Q: What does BEEF-vdW + harmonic transition-state theory on rescaled rev-vdW-DF2 geometries and vibrations give for outward N diffusion at Mo(111) (5.8 nitrogen adatoms per square nanometer (3 per cell), all left on the surface but the most weakly bound, which reaches its best buried site no deeper than 2.15 Å from its best site 2.15 to 4.3 Å down) (remark: not checked against measurements)?
A: The log10 of the rate constant in s⁻¹ (200 °C) is 0.1, the log10 of the rate constant in s⁻¹ (300 °C) is 2.3 and the log10 of the rate constant in s⁻¹ (400 °C) is 3.9.